Within DFT (PBEsol), θ-CuAl$_2$ symmetric tilt grain boundary (101)[010] with substitutional Cl on Al sites (with 1.08 solute atoms per square nanometre) (remark: not checked against measurements; a lower structure of the clean boundary exists) is found to have an energy of segregation from the same kind of site in bulk CuAl$_2$ to the most stable site (negative if bound) of -1.05 eV.